Simulation summary

[GGA-PBE] ZrSi3O8 (Fmm2): longest center-to-vertex distance in the O coordination polyhedron = 1.633 angstrom
[GGA-PBE] TaNbO5 (P21/m), -1.2% uniaxial deformation along [010]: longest center-to-vertex distance in the O coordination polyhedron = 2.159 angstrom, ⟨ε⊥⟩ = 0.253 %
[GGA-PBE] SnGeSi2O8 (C2), (001) biaxial strain, ε = +3%: longest center-to-vertex distance in the O coordination polyhedron = 1.758 angstrom, strain along the (001) plane normal = -0.965 %
[GGA-PBE] Hf2S3O (P21), (001) biaxial strain, ε = +2.4%: longest center-to-vertex distance in the O coordination polyhedron = 2.128 angstrom, strain along the (001) plane normal = -1.780 %
[GGA-PBEsol] MnO2 (Pnnm): longest center-to-vertex distance in the O coordination polyhedron = 1.877 angstrom
[GGA-PBEsol] SnSi3O8 (C2), (001) biaxial strain, ε = -1.5%: longest center-to-vertex distance in the O coordination polyhedron = 1.636 angstrom, strain along the (001) plane normal = 0.032 %
[GGA-PBEsol] B-type Sc2O3 (C2/m), +4.5% uniaxial strain along [001]: longest center-to-vertex distance in the O coordination polyhedron = 2.586 angstrom, ⟨ε⊥⟩ = -1.001 %
[DFT-LDA] HfGeO4 (Cmmm), (001) biaxial strain, ε = -1.5%: longest center-to-vertex distance in the O coordination polyhedron = 2.042 angstrom, strain along the (001) plane normal = 1.046 %
[GGA-PBEsol] ZrTi3O8 (C222): longest center-to-vertex distance in the O coordination polyhedron = 2.111 angstrom
[GGA-PBEsol] Si2GeO6 (C222), (100) biaxial strain, ε = -1.2%: longest center-to-vertex distance in the O coordination polyhedron = 1.745 angstrom, strain along the (100) plane normal = 1.201 %
[GGA-PBE] polar orthorhombic HfO2 (Pca21), (001) biaxial strain, ε = -1.5%: longest center-to-vertex distance in the O coordination polyhedron = 2.222 angstrom, strain along the (001) plane normal = 0.913 %
[GGA-PBEsol] Ta2O5 (Cmmm), (010) biaxial strain, ε = +2.4%: longest center-to-vertex distance in the O coordination polyhedron = 2.164 angstrom, strain along the (010) plane normal = -1.392 %